HSE06-D3(BJ)//r²SCAN+rVV10 gives the etch step (*Si)GeI3 → *SiI + GeI2(g) (GeI2 leaving) on H-Si(111) surface with each top Si atom singly terminated (cell area 1.15 nm²) (remark: r2SCAN+rVV10 missed its lab check on barriers) an activation barrier of 1.06 eV.